| compound | space group | system | functional | remark | result |
|---|---|---|---|---|---|
| Pd3Pb2Se2 | R-3m | Sb substituting for Pb (6-fold site), 1 in 8 | PBEsol | - | energy of substitution 0.3 eV |
| Ba₄Te₃Se | Im3̄m | - | PET-OMAD-S (machine-learned potential) | - | elastic-constant Debye temperature T_D 171.6 K |
| V5Si3 | P63/mcm | - | r2SCAN | - | density of states within about 0.4 eV of the Fermi energy 0.866 states/eV per atom |
| Hf3Ta4C7 | C2/m | neutral Ta-on-Hf antisite (site 2 of 2), 42-atom cell | r2SCAN+SOC | - | density of states within about 0.4 eV of the Fermi energy 0.243 states/eV per atom |
| Ru₃CoRh₂Al₆ | Cmmm | - | PBEsol | - | density of states within about 0.4 eV of the Fermi energy 0.489 states/eV per atom |
| Mo₃Zn₂N | P4₁32 | (001)-oriented surface, 6.7 Å film | r2SCAN | - | surface formation energy 2.5 J/m^2 |
| RuCo6 | R-3 | (10-11) surface, 8.3 Å film | GAM | doubtful: it includes the strain energy of another functional's geometry | surface formation energy 2.7 J/m^2 |
| Tl₂CO₃ | C2/m | neutral vacant Tl site (4-fold site), 36-atom cell, from the pure elements | WC | doubtful: it includes the strain energy of another functional's geometry | ΔE_f 2.4 eV |
| YRhAl₄Ge₂ | R3̄m | (112̄0)-oriented surface, 10.2 Å film | r2SCAN+D3(BJ)+SOC | doubtful | density of states within about 0.2 eV of the Fermi energy 0.308 states/eV per atom |
| GaAl₇As₄Sb₄ | R3m | - | PBEsol | - | theoretical largest gap near E_F 0.417 eV; theoretical energy separation between the highest filled and lowest empty states 0.417 eV |
| MgSc2Au4In | R-3m | (11-20) surface, 4.7 Å film | AM05 | - | E_vac − E_F 3.9 eV |
| Ca2Cu3Ge | P63/mmc | Ga substituting for Ge, 1 in 6 | HISS | - | density of states within about 0.4 eV of the Fermi energy 0.309 states/eV per atom |
| C₁₆N₈H₄₈BrCl₃ | P1 | - | HLE16 | - | conduction-band effective mass 1.42 mₑ |
| RuB₂ | - | slab model of the (110) surface, about 7 Å thick | PBEsol | - | theoretical E_g 0.0 eV |
| SrCa2Ir | Cmcm | (001) surface, 18.4 Å film | r2SCAN | - | density of states within about 0.2 eV of the Fermi energy 0.471 states/eV per atom |
| BaCuCoF₆ | C2 | (100)-oriented surface, 11.2 Å film | PBEsol | - | ionization energy 5.5 eV |